Computed values

Formula & Symmetry & Theory & Remark & Formation energy [eV atom⁻¹] & measured \\
\hline
tetragonal Ti$_{4}$WNi$_{3}$ & P4/mmm & HSE & - & -0.20 & - \\
rhombohedral Cu$_{6}$SnWSeS$_{7}$ & R3m & r²SCAN & - & -0.49 & - \\
rhombohedral Li$_{2}$BaMg$_{2}$Ge$_{2}$ & R-3m & PET-OMAD-S (machine-learned potential) & - & -0.45 & - \\
tetragonal CsCuI$_{2}$ & P4/nmm & PET-MAD-S 1.6 (machine-learned potential) & - & -1.05 & - \\
BaPtZn2Ge & I4mm & MS0 & - & -0.53 & - \\
monoclinic Cs$_{2}$RbKCl$_{2}$F$_{2}$ & P2/m & PET-MAD-S 1.6+D3(BJ) (machine-learned potential) & - & -2.51 & - \\
MgCuAs & P63/mmc & HSE & doubtful: it includes the strain energy of another functional's geometry & -0.40 & - \\
cubic CuSi$_{2}$ & Fm-3m & MACE-MPA-0 (machine-learned potential) & - & 0.20 & - \\
hexagonal LaNiCuSi & P-6m2 & HSE & doubtful: it includes the strain energy of another functional's geometry & -0.54 & - \\
rhombohedral MgCd$_{2}$Hg$_{2}$Se$_{5}$ & R3m & DFT-LDA & - & -0.52 & - \\
AlTaO4 & Cmmm & RPA@r2SCAN & doubtful: it includes the strain energy of another functional's geometry & -3.14 & - \\
TiCu2Sb & P4/mmm & MS-B86bl & - & -0.21 & - \\
Sn2Sb2Te2Se3 & Cm & PBEsol+D3(BJ) & - & -0.23 & - \\
rhombohedral InAl$_{5}$N$_{4}$As$_{2}$ & R3 & DFT-LDA & doubtful: it includes the strain energy of another functional's geometry & -0.83 & - \\
rhombohedral RbIrS$_{2}$ & R-3m & DFT-LDA & - & -0.87 & - \\
tetragonal Y$_{2}$NiCuC & P4/mmm & optB86b-vdW & - & -0.36 & - \\
BeGaAlSe4 & I-4 & r2SCAN+D3(BJ) & - & -0.88 & - \\
tetragonal CaPdN & P4$_{2}$/mmc & SevenNet-l3i5 (machine-learned potential) & - & -0.57 & - \\
tetragonal MgCrO$_{4}$ & I4$_{1}$/amd & DFT-LDA & doubtful: it includes the strain energy of another functional's geometry & -2.54 & MgCrO4 (phase not stated): formation enthalpy = -321.1 kcal/mol (298 K) \\
tetragonal Li$_{2}$BaBiP & I4mm & PET-OMat-S (machine-learned potential) & - & -0.70 & - \\
monoclinic Cs$_{2}$NaLi$_{3}$F$_{6}$ & C2 & RPA@r2SCAN & - & -2.97 & - \\
Sc2O2IBr & C2/m & HSE06+D3(BJ) & - & -3.02 & - \\
Nb2WTiC4 & Cm & SOGGA11 & - & -0.38 & - \\
orthorhombic SnSi$_{5}$ & Cmc2$_{1}$ & PET-OMAD-S (machine-learned potential) & - & 0.17 & - \\
tetragonal Na$_{2}$InGaS$_{4}$ & I-4 & r²SCAN & - & -1.12 & - \\
monoclinic SrLi$_{2}$SiSSe$_{3}$ & Cm & HSE & - & -1.38 & - \\
monoclinic HfMnFe$_{6}$Al$_{4}$ & C2/m & rMS-RPBEl & doubtful: it includes the strain energy of another functional's geometry & -0.22 & - \\
cubic Hf$_{2}$IrCu & Fm-3m & AM05 & - & -0.55 & - \\
orthorhombic Cs$_{2}$HgCl & Cmcm & r²SCAN & - & -1.22 & - \\
tetragonal Y$_{4}$Ti$_{4}$Si$_{3}$Ge & I4mm & MACE-MPA-0 (machine-learned potential) & - & -0.69 & - \\
tetragonal AuInGa$_{2}$ & P4/mmm & rSCAN & doubtful: it includes the strain energy of another functional's geometry & 0.01 & - \\
cubic Rb$_{2}$CaMgF$_{6}$ & Fm-3m & r2SCAN+D3(BJ) & - & -3.69 & - \\